Task: estimate the r2SCAN meta-GGA result for an O vacancy with added H and F near the interface of amorphous HfO2 on amorphous SiO2 (0.3 angstroms inside the HfO2 (amorphous) from interface 1) (remark: one site in one model; shallow levels aren't counted).
Answer: stable charge state q at E_F = E_V (amorphous HfO2) 2 e and equilibrium charge state at E_F = E_C in a-HfO2 -2 e